DFT results

According to DFT (PBEsol), orthorhombic Mn₆Co₅Ge (space group Cmmm) has a net magnetization of 2.05 Bohr magnetons per atom.

At the r2SCAN meta-GGA level, the (100) face of double perovskite Sr₂IrCuO₆ (5.3 Å slab) (remark: not the ground state) shows a net magnetization of 0.01 Bohr magnetons per atom.

According to r2SCAN meta-GGA, the (110) face of tetragonal TiAu₂Al (space group P4/mmm) (6.5 Å slab) has a net magnetization of 0.32 Bohr magnetons per atom.

At the GAM level, a free-standing 2D crystal of monoclinic MnPSe₄ (space group C2/m) (layer number N = 1) shows a net magnetization of 0.41 Bohr magnetons per atom.

According to DFT (PBEsol), tetragonal CoNiIr₂ (space group P4/mmm) has a net magnetization of 0.44 Bohr magnetons per atom.

According to DFT (PBEsol), orthorhombic Sc₂Co₃Au₄ (space group Fmmm) has a net magnetization of 0.39 Bohr magnetons per atom.

At the r2SCAN meta-GGA level, VAl2Fe (space group Fmmm) shows a net magnetization of 0.97 Bohr magnetons per atom.

According to HSE06 hybrid DFT, monoclinic LiFeAl₂O₆ (space group C2/m) (remark: not the ground state) has a net magnetization of 0.30 Bohr magnetons per atom.

According to r2SCAN meta-GGA, a (001) film of CaCrO3 (about 8 Å thick, with S for the outermost O) has a net magnetization of 0.53 Bohr magnetons per atom.

According to DFT (PBEsol), the (101̄0) face of trigonal Fe₂Co₂PtNi (space group P3̄m1) (10.5 Å slab) has a net magnetization of 1.66 Bohr magnetons per atom.

At the r2SCAN meta-GGA level, the (110) face of tetragonal Fe₂Al (space group I4₁/amd) (5.0 Å slab) shows a net magnetization of 1.81 Bohr magnetons per atom.

At the r2SCAN meta-GGA level, VSn2PtS8 (space group Cm) shows a net magnetization of 0.08 Bohr magnetons per atom.

According to HLE17, CeNiBi (space group F-43m) has a net magnetization of 0.36 Bohr magnetons per atom.

At the DFT-LDA level, a free-standing 2D crystal of monoclinic titanium trichloride (space group C2/c) (layer number N = 1) (remark: doubtful: the smearing may have much effect on the result) shows a net magnetization of 0.25 Bohr magnetons per atom.

According to HSE06 hybrid DFT, monoclinic Cs₄CrSe₂S₂ (space group C2) has a net magnetization of 0.22 Bohr magnetons per atom.

According to DFT (PBEsol), the (112̄0) face of trigonal KLiRhF₆ (space group P312) (7.8 Å slab) has a net magnetization of 0.11 Bohr magnetons per atom.

According to DFT (PBEsol), the (110) face of cubic TaMnCo₂ (space group Fm3̄m) (4.2 Å slab) has a net magnetization of 1.02 Bohr magnetons per atom.

According to DFT (PBEsol), monoclinic Fe₄Pt₂Pd₂Ni (space group C2/m) has a net magnetization of 1.50 Bohr magnetons per atom.

According to HSE06 hybrid DFT, the (110) face of cubic TaRuFeAl (space group F4̄3m) (4.2 Å slab) has a net magnetization of 0.33 Bohr magnetons per atom.

According to HSE06 hybrid DFT, the (100) face of double perovskite Sr₂CuOsO₆ (8.0 Å slab) has a net magnetization of 0.17 Bohr magnetons per atom.

According to r2SCAN meta-GGA, orthorhombic chromium sulfide chloride (space group Pmmn) has a net magnetization of 1.00 Bohr magnetons per atom.

At the optPBE-vdW level, the (001) face of tetragonal Ni₈Al (space group I4/mmm) (7.0 Å slab) shows a net magnetization of 0.38 Bohr magnetons per atom.

At the r2SCAN meta-GGA level, monoclinic Ti₂NbCo₄Ag (space group P2/m) (remark: doubtful) shows a net magnetization of 0.31 Bohr magnetons per atom.

At the HSE06 hybrid DFT level, rhombohedral Pu₂Zn₃Ga (space group R3̄m) shows a net magnetization of 1.84 Bohr magnetons per atom.

At the TASK level, orthorhombic dicalcium manganate (space group Pbam) shows a net magnetization of 0.43 Bohr magnetons per atom.

According to r²SCAN+rVV10, the (100) face of tetragonal LaCoNiP₂ (space group I4̄m2) (5.7 Å slab) (remark: doubtful) has a net magnetization of 0.03 Bohr magnetons per atom.

At the TM level, a slab model of the (112̄0) surface of IrCo₂Ni (thickness t ≈ 8 Å) shows a net magnetization of 1.22 Bohr magnetons per atom.

According to DFT (PBEsol), the (112̄0) face of trigonal Mn₂Rh₃Ge (space group P3̄m1) (6.4 Å slab) has a net magnetization of 1.41 Bohr magnetons per atom.

At the r²SCAN+rVV10 level, the (001) face of monoclinic Mn₂Pd₆Ag (space group C2/m) (7.8 Å slab) (remark: not the ground state) shows a net magnetization of 1.09 Bohr magnetons per atom.

According to DFT (PBEsol), tetragonal CsCo₂S₂ (space group I4/mmm) has a net magnetization of 0.31 Bohr magnetons per atom.

According to BEEF-vdW, the (110) face of tetragonal Mn₂CoAl (space group P4mm) (8.0 Å slab) has a net magnetization of 1.91 Bohr magnetons per atom.

At the TM level, orthorhombic RuCo₂Ni₃Al₆ (space group Pmm2) shows a net magnetization of 0.10 Bohr magnetons per atom.